Compound, Space group, Method, Alloy formation enthalpy from the Pm-3m parent compounds CrIr3 and CrAu3 [meV atom⁻¹], Poisson's ratio (Hill), Polycrystalline longitudinal sound velocity [km/s], Polycrystalline transverse sound velocity [km/s], θ_D from elastic constants [K]
Cr2IrAu5, #139, PBEsol, 109.9, 0.365, 3.935, 1.812, 242.2